First-principles data

PBEsol gives MgAl2P2 (P63/mmc, #194) (remark: without LO-TO splitting) a top zone-centre optical mode of 449 1/cm.

PET-OMAD-S (machine-learned potential) gives Mg6GaAl (P4/mmm) (remark: without LO-TO splitting) a top zone-centre optical mode of 266 1/cm.

WC predicts that Rb2AgAuH6 (I4/mmm, #139) (remark: without LO-TO splitting) has a top zone-centre optical mode of 1829 1/cm.

SevenNet-0 (machine-learned potential) predicts that MgTaCo6 (P4/mmm, #123) (remark: without LO-TO splitting) has a top zone-centre optical mode of 338 1/cm.

SevenNet-l3i5 (machine-learned potential) predicts that NbSiC2 (P3m1, #156) (remark: without LO-TO splitting) has a top zone-centre optical mode of 792 1/cm.

rVV10 predicts that C12H24N2Se2 (P-1, #2) (remark: without LO-TO splitting) has a top zone-centre optical mode of 3170 1/cm.

rev-vdW-DF2 predicts that HfZrS3Se (Pm, #6) (remark: without LO-TO splitting) has a top zone-centre optical mode of 312 1/cm.

PET-OMat-S (machine-learned potential) gives PtTa2O6 (P42/mnm, #136) (remark: without LO-TO splitting) a top zone-centre optical mode of 838 1/cm.

SevenNet-l3i5 (machine-learned potential) predicts that Cd2HgSSe2 (Cmc21, #36) (remark: without LO-TO splitting) has a top zone-centre optical mode of 251 1/cm.

PET-OMat-S (machine-learned potential) gives VWCr4 (Pmma) (remark: without LO-TO splitting) a top zone-centre optical mode of 428 1/cm.

MACE-MPA-0 (machine-learned potential) predicts that Hf2FePtSb2 (I-42d) (remark: without LO-TO splitting) has a top zone-centre optical mode of 219 1/cm.

PBEsol predicts that Ti4NiAl5 (P4/mmm) (remark: without LO-TO splitting) has a top zone-centre optical mode of 329 1/cm.

PET-MAD-S 1.6 (machine-learned potential) predicts that ZnPo (F-43m, #216) (remark: without LO-TO splitting) has a top zone-centre optical mode of 160 1/cm.

MACE-MPA-0 (machine-learned potential) predicts that HfTa3V4 (Cmmm) (remark: without LO-TO splitting) has a top zone-centre optical mode of 192 1/cm.

r²SCAN gives RbVN2 (Fd-3m, #227) (remark: without LO-TO splitting) a top zone-centre optical mode of 1070 1/cm.

PET-OMat-S (machine-learned potential) predicts that LuRu2GeC (Cmcm, #63) (remark: without LO-TO splitting) has a top zone-centre optical mode of 940 1/cm.